BLYP run on GeSiN2O in Cc, no. 9, +1% uniaxial strain along [010] (remark: doubtful) finished: hole mass (harmonic mean over directions) = 2.774 m_e